Simulation summary

Task: estimate the PBEsol ΔSCF on r2SCAN+rVV10 geometries result for a surface Hf atom (bonded to 6 O, and to O of the adsorbate; 1.8 Å below the adsorbate-free surface's top heavy atom) beside intact adsorbed MeOH on hydroxylated m-HfO2(-111) slab with 2.3 singly coordinated and 2.3 bridge-bonded OH groups per nm² of surface (at a coverage of 0.76/nm²) (remark: its lab check passed, but had no case like this; less sure for a transition metal in a compound).
Answer: ΔE_B(Hf 4f7/2) relative to the substrate line 0.16 eV